First-principles data

| compound | space group | system | theory | remark | result |
|---|---|---|---|---|---|
| AlH3(N(CH3)3) adsorbed on Al/Sc-terminated Al3Sc(111) precovered with 2.5 acac per nm² | - | 2.03 nm² cell, acac: acetylacetonate | rev-vdW-DF2 | it may split as it lands | longest Al-H bond length within the adsorbate 1.72 Å |
| reaction Rh(C2H4)2(acac)* → Rh(C2H4)(acac)* + C2H4* on Rh(211) precovered with 4.5 Si per nm² | - | 1.78 nm² cell, acac: acetylacetonate | harmonic transition-state theory on r²SCAN+rVV10//rev-vdW-DF2 | the same calculation in rev-vdW-DF2 missed its lab check on clean surfaces' barriers; the slab's lower magnetic state isn't used; may be too fast, as any rise to the separated fragments isn't counted | log10 of the forward rate constant in s⁻¹ (200 °C) 5.0; log10 of the forward rate constant in s⁻¹ (300 °C) 6.5; log10 of the forward rate constant in s⁻¹ (400 °C) 7.5; log10 of the reaction probability per collision from the gas (300 °C) 0.0 |
| the reaction Al(N(CH3)2)3* → Al(N(CH3)2)2* + N(CH3)2* on Al/Ni-terminated NiAl(110) precovered with 1.2 iPr-dad per nm² | - | 1.64 nm² cell, iPr-dad: 1,4-diisopropyl-1,4-diazabutadiene | harmonic transition-state theory on optB88-vdW//rev-vdW-DF2 | the same calculation in rev-vdW-DF2 missed its lab check on clean surfaces' barriers; may be too fast, as any rise to the separated fragments isn't counted | log10 of the forward rate constant in s⁻¹ (200 °C) 3.0; log10 of the forward rate constant in s⁻¹ (300 °C) 4.8; log10 of the forward rate constant in s⁻¹ (400 °C) 6.0 |
| surface-hydroxylated m-ZrO$_{2}$(-111) (4.5 OH_br/nm²) | - | Cl atom (bonded to Si) of intact adsorbed SiHCl3, 0.75 nm⁻² coverage | r²SCAN ΔSCF on r²SCAN+rVV10 geometries | not checked against measurements; at best metastable, as a reacted form is lower; a bond of the surface opens | core-level Cl 2p3/2 binding-energy shift (relative to Cl bonded to Si in gaseous SiHCl3) -3.46 eV; initial-state part of the Cl 2p3/2 shift (relative to Cl bonded to Si in gaseous SiHCl3) -2.13 eV; final-state (screening) part of the Cl 2p3/2 shift (relative to Cl bonded to Si in gaseous SiHCl3) -1.33 eV |
| amorphous InZnO_x (In/Zn = 5/1) | - | O atom (bonded to 4 In; 2.95 Å from the defect) at an O vacancy holding two H (charge 0; as two H on metals; the missing O was bonded to 3 In; nearest metals In at 1.8 Å, In at 2.2 Å, In at 2.3 Å, In at 3.1 Å and In at 3.3 Å) | DFT (r2SCAN) | not checked against measurements; a learned potential made the glass; includes a lasting rearrangement of the glass; with the core hole its sign may differ | initial-state O 1s binding-energy shift (relative to its element's mean in the defect-free film) 0.19 eV; initial-state O 1s binding-energy shift (relative to the same atom without the defect) 0.03 eV |
| non-centrosymmetric orthorhombic Pca21 ZrO$_{2}$ with Se on 1.56% of the anion positions | - | unclamped Zr$_{32}$O$_{63}$Se supercell, homogeneous polarization inversion that interconverts the polar and nonpolar layers | DFT (PBEsol) | the same calculation in r2SCAN+rVV10 missed its lab check; real films switch at far lower fields | intrinsic coercive field from the path's steepest slope (forward) 10.7 MV/cm; intrinsic coercive field from the path's steepest slope (backward) 7.6 MV/cm |
| amorphous InZnO_x (In/Zn = 2/1) | - | In atom (bonded to 6 O at 2.13 to 2.27 Å), melt-quench model no. 6, without defects | DFT (r2SCAN) | such values missed their lab check, which had only other elements; a learned potential made the glass | quadrupole coupling C_Q of ¹¹⁵In 123 MHz; field-gradient asymmetry η 0.65 |
| Si vacancy with added H near the interface of SiO$_{2}$ on the polar faces of 4H-SiC | - | distance from interface 1 0.7 Å, within 4H-SiC, (0001) Si-face in contact with SiO$_{2}$ | hybrid DFT (HSE06) | one site in one model; the passivant doesn't stay bonded at the defect; the defect moves or rebonds away from this site; its depth differs with its charge | net spin moment (charge state +2) 1 μB; length of the H atom's shortest bond, to O (charge state +2) 0.971 Å; intrinsic atomic orbital (IAO) charge of the H atom (charge state +2) 0.41 e; largest Hirshfeld spin of one atom, on C (charge state +2) 0.47 μB |
| GaSb | - | barium on the gallium site (Ba$_{\mathrm{Ga}}$) | hybrid DFT (HSE06) | an unsure finite-size correction; not converged with the cell's size; a charge may not be stable; not checked against measurements | zero phonon line (electron capture at charge 0) 0.60 eV |
| uncovered (110) face of tungsten | - | C atom (bonded to O and Ru, and to 3 W of the surface; one of 2 alike) of intact adsorbed tricarbonyl(1,3-cyclohexadiene)ruthenium, 0.88 nm⁻² coverage | r²SCAN ΔSCF on r²SCAN+rVV10 geometries | its lab check passed, but had no case like this; partly dissociated, with a bond stretched by over 18% | core-level C 1s binding energy (from the Fermi level, calibrated to one measured line) 284.66 eV |
| α-cristobalite SiO2(101) with 4.9 single silanols per nm² | - | band of the bend of OH bonded to Hf and Si (one mode per cell) at the reacting site before the step O-HfCl3* + HCOOH → O-HfCl2(O2CH)* + HCl (earlier: HfCl4 binds at O-H and loses Cl as HCl), 1.6 nm² cell | DFT (PBEsol) | such values missed their lab check in r2SCAN+rVV10 | harmonic wavenumber 1152 cm-1 |
| non-crystalline In–Ga–Zn oxide with [In]:[Ga]:[Zn] = 1:4:1 | - | O atom (bonded to 1 In and 2 Ga; 3.36 Å from the defect) at an O vacancy (charge +2; the missing O was bonded to 2 Ga and 1 Zn; nearest metals Ga at 1.9 Å, Zn at 2.1 Å, Ga at 2.6 Å, Ga at 3.4 Å and Ga at 3.4 Å) | DFT (r2SCAN) | such values missed their lab check; a learned potential made the glass; includes a lasting rearrangement of the glass | quadrupole coupling C_Q of ¹⁷O 4.65 MHz; field-gradient asymmetry η 0.71 |
| unpassivated Al(111) surface | - | reaction SiCl4 → SiCl3* + Cl* (dissociative adsorption), A = 1.10 nm² per surface cell | RPBE//r²SCAN+rVV10 | not checked against measurements | adsorption energy before reaction (negative if bound) 0.17 eV; reaction energy (from the separated reactants to the product) -0.18 eV; reaction energy (from the separated reactants to the product, at the best site found) -0.31 eV |
| 4H-SiC | No. 186 | scandium on the silicon site adjacent to a silicon vacancy (Sc$_{\mathrm{Si}}$–V$_{\mathrm{Si}}$), both defects at cubic (k) sites of the Si sublattice, net magnetic moment 1 μB when the charge is 0 and 2 μB when it is -1 | HISS | the same atoms are lower as another defect; the spin is unsure; may be a broken-symmetry spin state; this method missed its lab check | transition level above valence band (0/-1) 1.48 eV; transition level below conduction band (0/-1) 2.20 eV |
| initially bare tetragonal SrTiO3(001), TiO2-ended, after replacing 2.5 O per nm² by 2 F each | - | 1.21 nm² cell | HSE06//r²SCAN+rVV10 | - | highest occupied level of the slab's upper half (relative to vacuum) -8.12 eV; lowest unoccupied level of the slab's upper half (relative to vacuum) -4.58 eV |
| a shorted capacitor of polar (Pca21) Hf0.5Zr0.5O2 (111) between Pt(111) electrodes | - | 6 cation planes thick, ordered alloy, fcc Pt strained to fit the film, abrupt single-domain model, polarization counted from cubic fluorite, with Si in place of all the outermost cations at its top interface, polarized toward the top interface, planes counted from the interface that the polarization points away from | r²SCAN+rVV10 | not checked against measurements; an electrode reconstructed | density of states at the Fermi level in cation plane 1 0.033 per eV per cation; density of states at the Fermi level in cation plane 2 0.0018 per eV per cation; density of states at the Fermi level in cation plane 3 0.00010 per eV per cation; density of states at the Fermi level in cation plane 4 6.9e-05 per eV per cation; density of states at the Fermi level in cation plane 5 0.0013 per eV per cation; density of states at the Fermi level in cation plane 6 0.011 per eV per cation |
| Si(110)–SiO$_{2}$ interface | - | O atom (bonded to 2 Si at 1.63 to 1.67 Å with an angle of 134°; 2.9 Å from the defect's centre; 0.3 Å into the amorphous SiO2 from the interface) at a Si dangling bond (backed by two O and one Si) with added OH (charge 0; 1.6 Å into the amorphous SiO2 from the interface) in a stack | HSE06 ΔSCF | atoms' shifts narrowly missed their lab check; one small model of the interface | core-level O 1s binding-energy shift (relative to the same atom without the defect) 0.19 eV |
| Ge segregant at the Ti-terminated Cu(111)/TiN(111) coincidence interface | - | 1 solute per 0.66 nm², 4:3 surface unit cell match, twist angle 30°, TiN strain -2.4% and -2.4% | DFT (r2SCAN) | this method missed its lab check; an idealized interface, with no sites tried inside the TiN; the conductor would break within itself first | Rice-Wang change in the work of separation per solute atom (negative if embrittling) (solute on the Cu fracture surface) -0.26 eV; change in the work of separation per area (solute on the Cu fracture surface) -0.06 J/m² |
| the reaction CN* → C* + N* on Al/Co-terminated CoAl(110) precovered with 3.3 I per nm² | - | 0.91 nm² cell | optB88-vdW//rev-vdW-DF2 | the same calculation in rev-vdW-DF2 missed its lab check on clean surfaces' barriers | activation barrier from the adsorbed reactant 2.35 eV; reverse activation barrier from the separately adsorbed products 1.97 eV; energy of the transition state less that on the clean surface, both relative to the gas 0.23 eV |
| amorphous InGaO_x (In/Ga = 1/1) | - | O atom (bonded to 1 In and 2 Ga at 1.84 to 2.15 Å), melt-quench model no. 7, without defects | DFT (r2SCAN) | such values missed their lab check; a learned potential made the glass | quadrupole coupling C_Q of ¹⁷O 5.24 MHz; field-gradient asymmetry η 0.69 |
| erbium-doped Hf$_{0.5}$Zr$_{0.5}$O$_{2}$ in the polar Pca2_1 phase, Er on 6.25% of cation sites with compensating V_O on 1.56% of O sites | - | epitaxial constraint: polar phase (111), biaxial strain 0%, orientation of lowest energy for this phase, 1 SQS, Hf$_{15}$Zr$_{15}$Er$_{2}$O$_{63}$ | DFT-LDA | not checked against measurements | shortest edge of the pseudocubic cell 5.013 Å; middle edge of the pseudocubic cell 5.047 Å; longest edge of the pseudocubic cell 5.200 Å |
| interstitial O$_{2}$ molecule in 2:1:2 amorphous In-Ga-Zn oxide (ratio In:Ga:Zn) | - | relative to O$_{2}$ gas with E$_{F}$ at the conduction band minimum, for a void-adjacent site whose q = 0 configuration is triplet O$_{2}$ with neither O metal-bound | HISS | a learned potential made the glass; not checked against measurements, and a related check on crystals missed; without dispersion; one site in one model; includes a lasting rearrangement of the glass | formation energy (charge 0) 1.23 eV |
| clean TiN(100) | - | surface Ti atom (bonded to 5 N, and to C of the adsorbate; 0.2 Å above the adsorbate-free surface's top heavy atom) beside the adsorbed product of the step InMe3 → InMe2* + Me*, 0.86 nm⁻² coverage | r²SCAN ΔSCF on r²SCAN+rVV10 geometries | its lab check passed, but had no case like this; its calibration, in a metal, may not carry over; the product may have lower forms | core-level Ti 2p3/2 binding energy (from the Fermi level, calibrated to one measured line) 455.16 eV |
| PH$_{3}$ adsorbate on a clean TiC(100) substrate | - | not dissociated, surface concentration 0.82E14 cm-2 | rev-vdW-DF2 | the same calculation in r2SCAN+rVV10 missed its lab check; at best metastable, as a reacted form is lower in r2SCAN+rVV10 | adsorption energy (negative if bound) -0.66 eV |
| amorphous HfO$_{2}$ surface with 6.7 nm⁻² OH, modified by OH→Cl replacement at 0.8 nm⁻² | - | recoil ejection of HfCl from the surface, outward normal recoil of the entire HfCl group, E = 14.72 eV (6 Hf-O bonds to the substrate, Hf depth 2.19 Å from the topmost atom), 1.19 nm² lateral cell, 0 K, 1 trajectory, ejected fragment = kicked atoms + ligands carried along − any that split off | r²SCAN molecular dynamics | may be off, as the trajectory didn't conserve energy well; a learned potential made the glass | force pulling the departing fragment back (at 14.8 fs) 5.88 eV/Å; force pulling the departing fragment back (at 29.8 fs) 5.46 eV/Å; force pulling the departing fragment back (at 47.8 fs) 3.64 eV/Å; force pulling the departing fragment back (at 68.8 fs) -0.04 eV/Å; force pulling the departing fragment back (at 88.3 fs) 6.88 eV/Å; force pulling the departing fragment back (at 116.8 fs) 0.30 eV/Å |
| amorphous InGaO_x (In/Ga = 1/2) | - | O atom (of those within 4 Å) whose 1s level changes most at an O vacancy (charge +2) | LAK on r²SCAN geometries | such values missed their lab check; a learned potential made the glass; some sites include a lasting rearrangement of the glass | size of the quadrupole coupling C_Q of ¹⁷O (mean over the 6 sites where it's bonded to 2 In and 2 Ga) 1.68 MHz; size of the quadrupole coupling C_Q of ¹⁷O (mean over the 16 sites where it's bonded to 1 In and 2 Ga) 4.99 MHz |
| Br_Se-doped wurtzite CdSe (P63mc, 6.25% of Se sites, 1.1×10²¹ cm⁻³) | - | periodic doping, neutral charge state, lattice vectors held at pristine r2SCAN+rVV10 values, SOC off | LAK on r²SCAN geometries | the same calculation in HSE06 missed its lab check | theoretical change in the band gap (undoped host with as many electrons in jellium) -0.008 eV; rise of the absorption edge (undoped host with as many electrons in jellium) 1.495 eV; optical effective mass (undoped host with as many electrons in jellium) 0.472 m_e; unscreened plasma energy (undoped host with as many electrons in jellium) 1.79 eV |
| pristine (101) facet of anatase TiO$_{2}$ | - | Cl atom (bonded to Ta; 2.4 Å above the adsorbate-free surface's top heavy atom; one of 2 alike) of intact adsorbed TaCl5, 0.86 nm⁻² coverage | PBEsol ΔSCF on r²SCAN+rVV10 geometries | not checked against measurements | core-level Cl 2p3/2 binding-energy shift (relative to Cl bonded to Ta in gaseous TaCl5, a mean over 5 such atoms) -1.79 eV |
| Ge dangling bond with three Ge back-bonds in the near-interface region of Ge(001) covered by Al$_{2}$O$_{3}$ | - | 0.6 Å into the Ge from interface 2, the lower (001) face of Ge against Al2O3, total charge 0, reaction: Ge-H → bare Ge + H in a nearby bond | HISS | one path at one site in one model; not checked against measurements | forward barrier 2.37 eV; reverse barrier 0.85 eV; reaction energy (final less initial state) 1.52 eV |
| bare hexagonal La2O3(0001) | - | band of the antisymmetric La-O stretch of O bonded to three La and Si (2 modes per cell) at the reacting site after the step SiMe3(NMe2) → SiMe3* + NMe2*, 1.2 nm² cell | r²SCAN+rVV10 | such values missed their lab check in r2SCAN+rVV10; the product may have lower forms; less sure, as it couples to atoms that were held | harmonic wavenumber of the band's lowest mode 344 cm-1; harmonic wavenumber of the band's highest mode 351 cm-1 |
| 2H-WSe$_{2}$ | - | selenium vacancy (V$_{\mathrm{Se}}$), total magnetic moment 0 μB for q = 0 and 1 μB for q = -1 | hybrid DFT (HSE06) | such barriers missed their lab check, and real ones can be far lower | Marcus capture barrier (electron capture at charge 0) 0.08 eV; Marcus capture barrier (hole capture at charge -1) 2.22 eV |
| elementary step SiCl$_{3}$* → SiCl$_{2}$* + Cl* on the Si-terminated (210) surface of HfSi (cell with b < c < a) | - | - | harmonic transition-state theory on optB88-vdW//rev-vdW-DF2 | the same calculation in rev-vdW-DF2 missed its lab check on barriers | log10 of the forward rate constant in s⁻¹ (200 °C) 12.1; log10 of the forward rate constant in s⁻¹ (300 °C) 12.2; log10 of the forward rate constant in s⁻¹ (400 °C) 12.3; log10 of the backward rate constant in s⁻¹ (300 °C, per site at unit coverages) 8.7 |